Calculated properties

Q: What does ωB97M-V//ωB97X-D3(BJ) give for the gas-phase dissociative electron attachment e⁻ + Ir(thd)(CO)2 → Ir(CO)2⁻ + thd (thd: 2,2,6,6-tetramethyl-3,5-heptanedionato) (remark: not checked against measurements)?
A: The thermochemical threshold energy at 0 K is 2.87 eV.

Q: What does ωB97M-V//ωB97X-D3(BJ) give for the gas-phase dissociative ionization e⁻ + CFBrI2 → CFBrI + I⁺ + 2 e⁻?
A: The thermochemical threshold energy at 0 K is 12.12 eV.

Q: What does PBE0-D3(BJ)//ωB97X-D3(BJ) give for the gas-phase electron-impact dissociative ionization Ir(NH3) + e⁻ → Ir⁺ + NH3 + 2e⁻ (remark: not checked against measurements; a ground state's spin is unsure)?
A: The thermochemical threshold energy at 0 K is 9.80 eV.

Q: What does r2SCAN-D4//ωB97X-D3(BJ) give for the gas-phase dissociative electron attachment e⁻ + SnEt3 → SnEt2 + C2H5⁻ (remark: not checked against measurements)?
A: The thermochemical threshold energy at 0 K is 1.89 eV.